LaIrC₂ in P4₁, tetragonal, ion: Cu, by: interstitial, directions: 1 | a learned potential (on structures that it relaxed and DFT didn't) | migration barrier for interstitial Cu along the easiest path, by a learned potential: 1.27 eV
MnSn₂O₅ in Cmcm, orthorhombic, ion: Cu, by: interstitial, directions: 1 | a learned potential (on structures that it relaxed and DFT didn't) | migration barrier for interstitial Cu along the easiest path, by a learned potential: 1.39 eV
Y₃Ta₇O₂₂ in P321, trigonal, ion: Cu, by: interstitial, directions: 1 | a learned potential (on structures that it relaxed and DFT didn't) | migration barrier for interstitial Cu along the easiest path, by a learned potential: 2.64 eV
AlCrV₂O₆ in R3, rhombohedral, ion: Cu, by: interstitial, directions: 1 | a learned potential (on structures that it relaxed and DFT didn't) | migration barrier for interstitial Cu along the easiest path, by a learned potential: 1.86 eV
double perovskite LiLa₂TaO₆, ion: Cu, by: interstitial, directions: 1 | a learned potential (on structures that it relaxed and DFT didn't) | migration barrier for interstitial Cu along the easiest path, by a learned potential: 1.33 eV
corundum-type Co₂O₃, ion: Cu, by: interstitial, directions: 1 | a learned potential (on structures that it relaxed and DFT didn't) | migration barrier for interstitial Cu along the easiest path, by a learned potential: 3.12 eV
BaLa₂O₄ in Cmcm, orthorhombic, ion: Cu, by: interstitial, directions: 1 | a learned potential (on structures that it relaxed and DFT didn't) | migration barrier for interstitial Cu along the easiest path, by a learned potential: 2.24 eV
Mn₃V₂O₈ in P4₃32, cubic, ion: Cu, by: interstitial, directions: 1 | a learned potential (on structures that it relaxed and DFT didn't) | migration barrier for interstitial Cu along the easiest path, by a learned potential: 1.75 eV
TiV₂O₄(OH)₂ in Pnma, orthorhombic, ion: Cu, by: interstitial, directions: 1 | a learned potential (on structures that it relaxed and DFT didn't) | migration barrier for interstitial Cu along the easiest path, by a learned potential: 0.98 eV
Si39C41 in I-4, ion: Cu, by: interstitial, directions: 1 | a learned potential (on structures that it relaxed and DFT didn't) | migration barrier for interstitial Cu along the easiest path, by a learned potential: 2.15 eV
4H-SiC in P63mc, ion: Cu, by: interstitial, directions: 1 | a learned potential (on structures that it relaxed and DFT didn't) | migration barrier for interstitial Cu along the easiest path, by a learned potential: 1.63 eV
DyGaO₃ in Ia3̄, cubic, ion: Cu, by: interstitial, directions: 1 | a learned potential (on structures that it relaxed and DFT didn't) | migration barrier for interstitial Cu along the easiest path, by a learned potential: 0.97 eV